DFT results

| crystal | space group | system | method | remark | result |
|---|---|---|---|---|---|
| HfZrO4 | Pc | Al on Zr's site next to Sc on Hf's site, polar orthorhombic phase, Hf and Zr in alternate (001) planes, charge -1, spin 1/2, about C1 symmetry, nucleus: Zr with 7 O at 2.01 to 2.41 Å, 2.41 Å from the atom with the most spin | PBEsol on HSE06 geometries | this charge is never the stable one | C$_Q$(⁹¹Zr) -31.4 MHz; local spin population from Voronoi analysis -0.009 electrons |
| TiN(001)/a-HfO$_2$/TiN(001) stack | - | O atom (bonded to 3 Hf at 2.01 to 2.20 Å; 3.1 Å from the defect's centre; 4.3 Å into the amorphous HfO2 from the electrode's outer plane) at interstitial N (2.2 Å into the amorphous HfO2 from the electrode's outer plane) in a stack | r2SCAN meta-GGA | one small model of the interface; the stack has a lower, rebuilt form; includes a wider rearrangement of the stack | ground-state atoms-in-molecules (AIM) charge on O -1.31 e; number of extra electrons on the core-ionised atom in bands within approximately 1 eV of the Fermi level 0.00 |
| 4H-SiC | P63mc | C on Si's site next to Si on C's site, 4H polytype, charge +1, spin 1/2, on the hexagonal site of C and the quasi-cubic site of Si, about Cs symmetry, nucleus: Si with 4 C at 1.88 to 1.90 Å, 4.84 Å from the atom with the most spin, mean of 2 alike | HSE06 hybrid DFT | - | local spin population from Voronoi analysis 0.017 electrons; site-projected net spin of s character (PAW sphere) -0.001 electrons; p contribution to the site's PAW-sphere spin magnetisation 0.010 electrons; integrated d spin density inside the atomic PAW sphere 0.006 electrons |
| rutile titanium dioxide | - | Mo-on-Ti substitution, charge +2, atom: Ti with 6 O at 1.87 to 2.12 Å, 3.6 Å from the defect | PBEsol ΔSCF on r2SCAN geometries | such values missed their lab check, which had only other elements | E$_B$(Ti 2p) − E$_B$(Ti 2p, perfect crystal) -0.08 eV |